1. a-InGaZnO4 cooled at a rate of 270 × 10¹² K/s, Zn atom (bonded to 4 O; 3.79 Å from the defect) at interstitial H (charge +1; as a hydroxyl; nearest metals Zn at 2.2 Å, Ga at 2.4 Å, Zn at 2.6 Å, Zn at 2.7 Å and In at 2.7 Å): HSE06 on r2SCAN geometries (remark: such values missed their lab check; a learned potential made the glass) zinc-67 quadrupolar coupling C_Q 21.8 MHz